First-principles data

| formula | space group | method | result |
|---|---|---|---|
| C8H8CuN4NaO2Se4 | P21/c | r²SCAN+rVV10 | number of electrons in occupied 2p states per N atom 3.5; band center ε_2p − E_VBM of occupied N states -5.11 eV; number of electrons in occupied 1s states per H atom 0.5; band center ε_1s − E_VBM of occupied H states -7.50 eV; number of electrons in occupied 4p states per Se atom 4.2; band center ε_4p − E_VBM of occupied Se states -2.89 eV |
| RhPtIn | P6₃/mmc, no. 194 | DFT (r2SCAN) | number of electrons in occupied 4d states per Rh atom 8.5; barycentre of the filled part of the Rh 4d band referenced to the Fermi energy -2.14 eV; number of electrons in occupied 5d states per Pt atom 9.0; barycentre of the filled part of the Pt 5d band referenced to the Fermi energy -2.97 eV; number of electrons in occupied 5s states per In atom 1.1; barycentre of the filled part of the In 5s band referenced to the Fermi energy -6.57 eV |
| ZnNiSiO4 | Cmcm | r²SCAN+U | number of electrons in occupied 3d states per Zn atom 9.9; band center ε_3d − E_VBM of occupied Zn states -4.85 eV; number of electrons in occupied 3d states per Ni atom 8.2; band center ε_3d − E_VBM of occupied Ni states -2.50 eV; number of electrons in occupied 3p states per Si atom 0.9; band center ε_3p − E_VBM of occupied Si states -4.88 eV |
| CaZrTeO₆ | P3̄1c, no. 163 | DFT (r2SCAN) | number of electrons in occupied 4d states per Zr atom 1.7; band center ε_4d − E_VBM of occupied Zr states -2.72 eV; number of electrons in occupied 5s states per Te atom 0.7; band center ε_5s − E_VBM of occupied Te states -8.61 eV; number of electrons in occupied 5p states per Te atom 1.2; band center ε_5p − E_VBM of occupied Te states -4.83 eV |
| quaternary Heusler VFeCoAl | F-43m | DFT (r2SCAN) | number of electrons in occupied 3d states per V atom 3.9; barycentre of the filled part of the V 3d band referenced to the Fermi energy -2.54 eV; number of electrons in occupied 3d states per Fe atom 7.0; barycentre of the filled part of the Fe 3d band referenced to the Fermi energy -2.14 eV; number of electrons in occupied 3d states per Co atom 7.9; barycentre of the filled part of the Co 3d band referenced to the Fermi energy -2.63 eV |
| CsCoIO6 | P312 | DFT (r2SCAN) | number of electrons in occupied 5p states per Cs atom 6.0; band center ε_5p − E_VBM of occupied Cs states -6.14 eV; number of electrons in occupied 3d states per Co atom 7.0; band center ε_3d − E_VBM of occupied Co states -2.57 eV; number of electrons in occupied 5p states per I atom 1.5; band center ε_5p − E_VBM of occupied I states -6.49 eV |
| La₆Bi₂Sb₃Te | C2/m, no. 12 | r²SCAN+rVV10 | number of electrons in occupied 5d states per La atom 2.0; number of electrons in occupied 4f states per La atom 0.2; barycentre of the filled part of the La 4f band referenced to the Fermi energy -1.76 eV; number of electrons in occupied 6s states per Bi atom 1.6; barycentre of the filled part of the Bi 6s band referenced to the Fermi energy -10.61 eV; number of electrons in occupied 6p states per Bi atom 3.7 |
| RbNbS₆ | Cc, no. 9 | r²SCAN+rVV10 | number of electrons in occupied 4p states per Rb atom 6.0; band center ε_4p − E_VBM of occupied Rb states -10.36 eV; number of electrons in occupied 4d states per Nb atom 3.9; number of electrons in occupied 3p states per S atom 4.3; band center ε_3p − E_VBM of occupied S states -3.32 eV |
| AuZn₆Ga | P1̄, no. 2 | DFT (r2SCAN) | number of electrons in occupied 4p states per Ga atom 3.4; barycentre of the filled part of the Ga 4p band referenced to the Fermi energy -3.81 eV |
| ErRhB₄ | Pbam, no. 55 | DFT (r2SCAN) | number of electrons in occupied 5d states per Er atom 2.0; barycentre of the filled part of the Er 5d band referenced to the Fermi energy -4.60 eV; number of electrons in occupied 4d states per Rh atom 7.9; barycentre of the filled part of the Rh 4d band referenced to the Fermi energy -3.98 eV; number of electrons in occupied 2p states per B atom 2.5; barycentre of the filled part of the B 2p band referenced to the Fermi energy -4.94 eV |
| C₁₆H₁₃BrO₂ | Cc, no. 9 | r²SCAN+rVV10 | number of electrons in occupied 4p states per Br atom 5.0; band center ε_4p − E_VBM of occupied Br states -3.05 eV |
| Cu₄Au₅Ge | P4/mmm, no. 123 | DFT (r2SCAN) | number of electrons in occupied 4p states per Ge atom 2.6; barycentre of the filled part of the Ge 4p band referenced to the Fermi energy -4.05 eV |
| Na2CuInF8 | P-1 | DFT (r2SCAN) | number of electrons in occupied 3d states per Cu atom 8.8; band center ε_3d − E_VBM of occupied Cu states -2.37 eV; number of electrons in occupied 5s states per In atom 0.5; band center ε_5s − E_VBM of occupied In states -3.89 eV; number of electrons in occupied 5p states per In atom 0.5; band center ε_5p − E_VBM of occupied In states -2.46 eV |
| Y₂Ag₂Ga₃ | Cmcm, no. 63 | DFT (r2SCAN) | number of electrons in occupied 4p states per Ga atom 2.5; barycentre of the filled part of the Ga 4p band referenced to the Fermi energy -2.40 eV |
| Fr3EuF6 | R-3m | DFT (r2SCAN) | number of electrons in occupied 5d states per Eu atom 1.0; band center ε_5d − E_VBM of occupied Eu states -3.21 eV; number of electrons in occupied 4f states per Eu atom 6.1; band center ε_4f − E_VBM of occupied Eu states -0.61 eV; number of electrons in occupied 2p states per F atom 5.7; band center ε_2p − E_VBM of occupied F states -2.51 eV |
| MgFeRh4Zn2 | P4/mmm | DFT (r2SCAN) | number of electrons in occupied 3d states per Fe atom 6.4; barycentre of the filled part of the Fe 3d band referenced to the Fermi energy -3.72 eV; number of electrons in occupied 4d states per Rh atom 8.7; barycentre of the filled part of the Rh 4d band referenced to the Fermi energy -2.21 eV; number of electrons in occupied 3d states per Zn atom 10; barycentre of the filled part of the Zn 3d band referenced to the Fermi energy -6.78 eV |
| C₁₈H₂₀N₈O₂Pd | P1̄, no. 2 | r²SCAN+rVV10 | number of electrons in occupied 4d states per Pd atom 8.8; band center ε_4d − E_VBM of occupied Pd states -2.17 eV; number of electrons in occupied 2p states per C atom 2.6; band center ε_2p − E_VBM of occupied C states -4.76 eV; number of electrons in occupied 2p states per O atom 4.7; band center ε_2p − E_VBM of occupied O states -3.61 eV |
| Mg4ZnIn7 | P-3m1 | DFT (r2SCAN) | number of electrons in occupied 3d states per Zn atom 10; barycentre of the filled part of the Zn 3d band referenced to the Fermi energy -7.72 eV; number of electrons in occupied 5s states per In atom 1.4; barycentre of the filled part of the In 5s band referenced to the Fermi energy -5.12 eV; number of electrons in occupied 5p states per In atom 2.4; barycentre of the filled part of the In 5p band referenced to the Fermi energy -3.26 eV |
| LaRhAs | I41md | DFT (r2SCAN) | number of electrons in occupied 5d states per La atom 2.0; barycentre of the filled part of the La 5d band referenced to the Fermi energy -2.56 eV; number of electrons in occupied 4f states per La atom 0.2; barycentre of the filled part of the La 4f band referenced to the Fermi energy -1.66 eV; number of electrons in occupied 4d states per Rh atom 8.4; barycentre of the filled part of the Rh 4d band referenced to the Fermi energy -2.28 eV |
| Ce2SbON | I-4m2 | DFT (r2SCAN) | number of electrons in occupied 5p states per Sb atom 3.6; band center ε_5p − E_VBM of occupied Sb states -1.68 eV; number of electrons in occupied 2p states per O atom 4.6; band center ε_2p − E_VBM of occupied O states -5.01 eV; number of electrons in occupied 2p states per N atom 3.7; band center ε_2p − E_VBM of occupied N states -3.00 eV |
| KNaPdTe2 | Cmc21 | r²SCAN+rVV10 | number of electrons in occupied 5p states per Te atom 4.7; band center ε_5p − E_VBM of occupied Te states -2.06 eV |
| L12 MnZn₃ | Pm3̄m, no. 221 | DFT (r2SCAN) | number of electrons in occupied 3d states per Mn atom 5.9; barycentre of the filled part of the Mn 3d band referenced to the Fermi energy -2.87 eV; number of electrons in occupied 3d states per Zn atom 10; barycentre of the filled part of the Zn 3d band referenced to the Fermi energy -7.74 eV |
| Ti₂V(PO₄)₃ | R3̄c, no. 167 | r²SCAN+U | number of electrons in occupied 3d states per Ti atom 2.0; band center ε_3d − E_VBM of occupied Ti states -5.20 eV; number of electrons in occupied 3d states per V atom 3.4; band center ε_3d − E_VBM of occupied V states -1.22 eV; number of electrons in occupied 3p states per P atom 1.0; band center ε_3p − E_VBM of occupied P states -8.01 eV |
| CaNi₂Pt | R3̄m, no. 166 | DFT (r2SCAN) | number of electrons in occupied 3d states per Ni atom 8.9; barycentre of the filled part of the Ni 3d band referenced to the Fermi energy -1.66 eV; number of electrons in occupied 5d states per Pt atom 9.2; barycentre of the filled part of the Pt 5d band referenced to the Fermi energy -3.36 eV |